- LuNiAl₂ in Cmcm, orthorhombic: r2SCAN meta-GGA volume 16.7 Å³ per atom
- WVO₄ in Pmn2₁, orthorhombic, (010)-oriented surface, 9.4 Å thick film: r2SCAN+rVV10 density of states within about 0.2 eV of the Fermi level 0.398 states/eV per atom, spin polarisation near the Fermi level 78.89 %, largest spin moment on one atom 1.800 μB
- Ba₂FeBiO₆ in Fm3̄m, cubic: GGA-PBEsol (remark: not the ground state) elastic constant C44 54.61 GPa, largest spin moment on one atom 2.402 μB, Poisson's ratio (Hill average) 0.290, longitudinal speed of sound in a polycrystal 5.463 km/s, transverse speed of sound in a polycrystal 2.971 km/s, elastic Debye temperature 409.5 K
- Au (gold) in R3̄m, rhombohedral, (0001)-oriented surface, 14.3 Å thick film: optPBE-vdW density of states within about 0.2 eV of the Fermi level 0.307 states/eV per atom